DFT results

Er5Sc11O24 (P-1), ISPIN = 1; DFT (r2SCAN); E_form: -3.88 eV atom⁻¹
ZrRu2 (P6_3/mmc); DFT (r2SCAN); E_form: -0.40 eV atom⁻¹
LaCuSn (P6_3mc); DFT-PBEsol; E_form: -0.60 eV atom⁻¹
Ag2In (Cmcm); DFT (r2SCAN); E_form: -0.05 eV atom⁻¹
Cd3TeO6 (P2_1/c); DFT (r2SCAN); E_form: -1.31 eV atom⁻¹
Zr3Te (Pm-3m); DFT (r2SCAN); E_form: -0.38 eV atom⁻¹
Tb2RuIn (Fm-3m); DFT (r2SCAN); E_form: -0.41 eV atom⁻¹
YbBC (P-6m2); r2SCAN+rVV10; E_form: -0.43 eV atom⁻¹
LiGaH4 (Cmcm); r2SCAN+rVV10; E_form: -0.15 eV atom⁻¹
Ba2Sr2PdO5 (Immm); DFT (r2SCAN); E_form: -2.46 eV atom⁻¹
CsPbH3 (Pm-3m); r2SCAN+rVV10; E_form: 0.01 eV atom⁻¹
NiCoOF3 (Cm); r2SCAN+U; E_form: -1.92 eV atom⁻¹
Pb2Bi (I4/mmm); DFT (r2SCAN); E_form: 0.07 eV atom⁻¹
CaTl5PbH (P4/nmm); r2SCAN+rVV10; E_form: -0.19 eV atom⁻¹
YBiTe (P4/nmm); rev-vdW-DF2; E_form: -1.05 eV atom⁻¹
Sr3SnSe2S2 (Fmm2); DFT (r2SCAN); E_form: -1.91 eV atom⁻¹
monoclinic BaBiO3 (C2/m); hybrid DFT (HSE06); E_form: -1.78 eV atom⁻¹
InSeCl (Pmmn); HSE06+D3; E_form: -0.91 eV atom⁻¹
Cr2SnS4 (P2/m); r2SCAN+rVV10; E_form: -0.84 eV atom⁻¹
Ni3Cd2S2 (R-3m); DFT-PBEsol; E_form: -0.38 eV atom⁻¹
Na3Tl2 (R-3m); DFT (r2SCAN); E_form: -0.15 eV atom⁻¹
RhBe3 (P-3m1); DFT (r2SCAN); E_form: -0.47 eV atom⁻¹
SnTa2O6 (P-31m); r2SCAN+rVV10; E_form: -2.68 eV atom⁻¹
Mg2SeS (P-4m2); DFT (r2SCAN); E_form: -1.55 eV atom⁻¹
K3SbTe3 (R3m); r2SCAN+rVV10; E_form: -0.89 eV atom⁻¹
NaNbS3 (Pna21); r2SCAN+rVV10; E_form: -1.12 eV atom⁻¹
ThRhSi (I4_1md); DFT (r2SCAN); E_form: -1.05 eV atom⁻¹
Ba3CaIr2O9 (P-3m1); DFT (r2SCAN); E_form: -2.20 eV atom⁻¹
Nb6RhAu (Pm-3); DFT (r2SCAN); E_form: -0.22 eV atom⁻¹
Mg2InGa (P4/mmm); DFT (r2SCAN); E_form: -0.13 eV atom⁻¹
Sr2AlNbO6 (Fm-3m); DFT (r2SCAN); E_form: -3.29 eV atom⁻¹
La4OsI4 (C2/c); DFT (r2SCAN); E_form: -1.21 eV atom⁻¹